DFT results

HISS run on ordered HgAs0.25P1.75 in P1 (remark: doubtful) finished: hole effective mass m_h* harmonically averaged over directions = 0.470 m_0
DFT-r2SCAN run on ordered YAgSe0.5S1.5 in Cm finished: hole effective mass m_h* harmonically averaged over directions = 0.456 m_0, largest normal-mode wavenumber at the simulation cell's Brillouin-zone center = 288.4 cm^-1, excess enthalpy over a mechanical mixture of C2/m YAgS2 and C2/m YAgSe2 = 5.378 meV per atom
DFT-PBEsol run on RbInF2Cl2 in P4/mmm finished: hole effective mass m_h* harmonically averaged over directions = 0.815 m_0, Voigt–Reuss–Hill shear modulus = 18.49 GPa, VRH-averaged elastic modulus E = 48.25 GPa, c11 = 111.1 GPa, c12 = 10.37 GPa
DFT-r2SCAN run on ordered Cd0.5Zn0.5Al2O4 in R3m (remark: doubtful) finished: hole effective mass m_h* harmonically averaged over directions = 2.081 m_0
DFT-PBEsol run on NaLi2Ac3Sb3H3 in R3 finished: hole effective mass m_h* harmonically averaged over directions = 0.864 m_0, Voigt–Reuss–Hill shear modulus = 39.57 GPa, VRH-averaged elastic modulus E = 96.06 GPa, largest normal-mode wavenumber at the simulation cell's Brillouin-zone center = 749.9 cm^-1, excess enthalpy over a mechanical mixture of P3m1 LiAcSbH and P3m1 NaAcSbH = 1.625 meV per atom, polycrystalline Poisson's ratio ν (Hill average) = 0.214
WC run on Na2Li2BaP2 in R-3m finished: hole effective mass m_h* harmonically averaged over directions = 0.426 m_0
r²SCAN+rVV10 run on In2PbCl2Br2 in C2/m finished: hole effective mass m_h* harmonically averaged over directions = 0.688 m_0, Voigt–Reuss–Hill shear modulus = 4.60 GPa, VRH-averaged elastic modulus E = 12.72 GPa, polycrystalline Poisson's ratio ν (Hill average) = 0.382, longitudinal wave velocity of the polycrystalline aggregate = 2.237 km/s
DFT-PBEsol run on ordered Mg0.8Zn0.2S0.6Se0.4 in R3m finished: hole effective mass m_h* harmonically averaged over directions = 0.432 m_0, Voigt–Reuss–Hill shear modulus = 18.69 GPa, VRH-averaged elastic modulus E = 50.49 GPa, c11 = 88.57 GPa, c12 = 43.54 GPa
DFT-PBEsol run on ordered Mg0.75Zn0.25Se in R-3m finished: hole effective mass m_h* harmonically averaged over directions = 0.564 m_0, Voigt–Reuss–Hill shear modulus = 40.96 GPa, VRH-averaged elastic modulus E = 102.6 GPa, c11 = 123.9 GPa, c12 = 43.63 GPa
N12 run on CsTl2TaO4 in Cm finished: hole effective mass m_h* harmonically averaged over directions = 1.712 m_0
WC run on ZrPd2O6 in P-31m finished: hole effective mass m_h* harmonically averaged over directions = 1.394 m_0
DFT-PBEsol run on Mg2Au4Se5S3 in P1 (remark: doubtful) finished: hole effective mass m_h* harmonically averaged over directions = 0.818 m_0